| formula | symmetry | system | functional | remark | result | experimental value |
|---|---|---|---|---|---|---|
| Mn2CoO6 | - | two-dimensional crystal | hybrid DFT (HSE06) | - | calculated widest gap in the density of states around EF 2.972 eV; calculated E_gap (HOMO-LUMO) 2.972 eV; highest spin magnetic moment among all atomic sites 2.794 Bohr magnetons | - |
| Rb2AgCoCl6 | No. 225 | neutral antisite silver on the rubidium sublattice (Ag_Rb), 40-atom cell, μi = μi(pure element) | DFT (LDA) | doubtful: it includes the strain energy of another functional's geometry | formation energy E_f 4.53 eV | - |
| MgLaCuAsP | No. 8 | - | AM05 | doubtful: it includes the strain energy of another functional's geometry | enthalpy of formation -0.85 eV atom⁻¹ | - |
| K2SnSeTe | No. 11 | - | r²SCAN-L | - | enthalpy of formation -0.94 eV atom⁻¹ | - |
| CrFePt6 | No. 123 | - | DFT (r2SCAN) | - | lattice parameter a 3.895 Å; c lattice constant 7.801 Å | - |
| YLuS3 (110) surface | No. 63 | 3.6 Å thick | mBEEF | - | ionization potential 5.83 eV | - |
| ScMnSi | P4/nmm | (001) surface, 13.3 Å film | DFT-PBEsol | - | surface energy σ 1.09 J/m2 | - |
| Ba2Sr6Ca (100) surface | No. 12 | 18.7 Å thick | HSEsol | doubtful: it includes the strain energy of another functional's geometry | surface energy σ 0.42 J/m2 | - |
| BaAg2Sn2 | No. 139 | - | DFT-PBEsol | - | electronic DOS in a window of about ±0.4 eV centered on the Fermi energy 0.386 states/eV per atom | - |
| Hg4Po3Te | No. 221 | - | DFT-PBEsol | - | enthalpy of formation -0.01 eV atom⁻¹ | - |
| Rh2PtIn | No. 139 | substitutional zinc impurity at the indium site (Zn_In), substitution level 1/8 | hybrid DFT (HSE06) | - | ΔE_sub 0.32 eV | - |
| Au7Ag5 | No. 12 | neutral silver vacancy (V_Ag) (next to 2 Ag and 10 Au), 36-atom supercell | DFT (r2SCAN) | - | mean radial shift ⟨Δr⟩ of the defect's first neighbours (negative if inward) -0.049 Å; maximum host-atom displacement 0.087 Å | - |
| BaMgAu2Zn | C2 | - | DFT (LDA) | - | electronic DOS in a window of about ±0.4 eV centered on the Fermi energy 0.450 states/eV per atom | - |
| CuIn2Bi2 | No. 15 | substitutional cadmium impurity at the indium site (Cd_In), substitution level 1/12 | MACE-MPA-0 (machine-learned potential) | - | ΔE_sub 0.03 eV | - |
| Ta3Nb4CN6 | I4mm | - | HISS | - | electronic DOS in a window of about ±0.4 eV centered on the Fermi energy 0.325 states/eV per atom | - |
| Hf3Ir2RhAl3 | No. 189 | - | MACE-MPA-0 (machine-learned potential) | - | C44 98.42 GPa; Poisson's ratio νH in the Hill approximation 0.364; longitudinal wave velocity of the polycrystalline aggregate 4.463 km/s; transverse elastic wave velocity in the polycrystal 2.061 km/s; Debye temperature ΘD from the average sound velocity 268.6 K | - |
| HgZn2Te3 | Cc | - | DFT-PBEsol | - | V/N 29.9 Å3/atom | - |
| MgAg12Sn3 | No. 123 | neutral antisite magnesium on the silver sublattice (Mg_Ag) (site 2 of 5), 32-atom supercell | DFT (r2SCAN) | - | electronic DOS in a window of about ±0.4 eV centered on the Fermi energy 0.287 states/eV per atom | - |
| NbRh5 | - | film, in (100) orientation,, approximately 8 Å thick | rMS-RPBEl | - | electronic DOS in a window of about ±0.2 eV centered on the Fermi energy 1.257 states/eV per atom | - |
| ordered Mg0.25Cd0.5Zn0.25O | No. 12 | - | DFT (r2SCAN) | doubtful | harmonic mean of the directional hole effective masses 0.906 m0 | - |
| GdP5 (001) surface | No. 11 | 15.5 Å thick | DFT-PBEsol | doubtful: the cells may differ in a second way, such as a distortion that only some of them made, so their differences needn't come from the stated change | surface energy σ 1.12 J/m2 | - |
| ZrW2MoSe5S3 | No. 6 | - | rSCAN | doubtful: it includes the strain energy of another functional's geometry | enthalpy of formation -0.85 eV atom⁻¹ | - |
| lead monoselenide | No. 164 | neutral antisite selenium on the lead sublattice (Se_Pb), 36-atom supercell, Pb-rich conditions | DFT (r2SCAN) | doubtful: the cell's symmetry or starting geometry may have kept it from a lower structure | formation energy E_f 4.39 eV | - |
| Sb2AsTeS | C2/m | - | HSE06+D3(BJ) | - | calculated electronic band gap 0.46 eV | - |
| CsCuF3 | P4/mbm | (101) surface, 11.7 Å film | vdW-DF-cx | - | electronic DOS in a window of about ±0.2 eV centered on the Fermi energy 0.294 states/eV per atom; highest spin magnetic moment among all atomic sites 0.002 Bohr magnetons | - |
| Ba4Au3Zn | Pmm2 | - | DFT-PBEsol | - | electronic DOS in a window of about ±0.4 eV centered on the Fermi energy 0.736 states/eV per atom | - |
| Ta4GaTeSe3S4 | No. 160 | - | DFT-PBEsol | - | V/N 21.4 Å3/atom | - |
| FeCo3Al2 | P4/mmm | - | DFT (r2SCAN) | - | electronic DOS in a window of about ±0.4 eV centered on the Fermi energy 0.278 states/eV per atom; spin polarisation in the vicinity of the Fermi level 17.20 %; highest spin magnetic moment among all atomic sites 3.042 Bohr magnetons | - |
| Cu2MoSe4 | P-42m | - | r²SCAN+rVV10 | - | calculated smallest valence-to-conduction band gap at the same k-point 1.226 eV | - |
| Ag4Zn | No. 12 | substitutional cadmium impurity at the silver site (Cd_Ag), substitution level 1/24 | WC | doubtful: it includes the strain energy of another functional's geometry | ΔE_sub -0.08 eV | - |
| ordered SrMg0.5Zn0.5 (110) surface | No. 225 | 5.6 Å thick | DFT-PBEsol | - | WF 2.81 eV | - |
| wurtzite magnesium selenide | No. 186 | substitutional sulfur impurity at the selenium site (S_Se), 4.17% S doping | hybrid DFT (HSE06) | - | calculated widest gap in the density of states around EF 3.636 eV; calculated E_gap (HOMO-LUMO) 3.636 eV | undoped MgSe (zinc blende, F-43m): band gap 4.05 eV (300 K) |